r²SCAN run on NbN (Fm-3m), uniaxial deformation normal to the (110) planes, Poisson effect suppressed (remark: in r2SCAN the structure is unstable, or nearly so, even before it's strained) finished: true tensile stress (at 1.2% tensile strain) = 5.54 GPa, true tensile stress (at 3% tensile strain) = 13.1 GPa, true tensile stress (at 6% tensile strain) = 22.9 GPa, true tensile stress (at 9% tensile strain) = 29.9 GPa, true tensile stress (at 12% tensile strain) = 33.7 GPa, true tensile stress (at 15% tensile strain) = 35.8 GPa
r²SCAN run on Re (P63/mmc), in tension along [0001], other stresses relaxed (remark: in r2SCAN the structure is unstable, or nearly so, even before it's strained) finished: true tensile stress (at 1% tensile strain) = 5.89 GPa, true tensile stress (at 2.5% tensile strain) = 14.5 GPa, true tensile stress (at 5% tensile strain) = 27.2 GPa, true tensile stress (at 7.5% tensile strain) = 37.5 GPa, true tensile stress (at 10% tensile strain) = 45.4 GPa, true tensile stress (at 12.5% tensile strain) = 49.9 GPa